DFT results

Crystal  Space group  Functional  Remark  Formation energy per atom [eV/atom]
Sn₂Pb₃S₃Se₂  R3̄m  PET-MAD-S 1.6 (machine-learned potential)  -  -0.6
TiRu5Si4  P4/mmm  PBEsol  -  -0.7
MoZnInF₆ (molybdenum zinc indium fluoride)  P312  HSE06  -  -2.3
SeP2O6F2  P-3  LDA  doubtful: it includes the strain energy of another functional's geometry  -2.1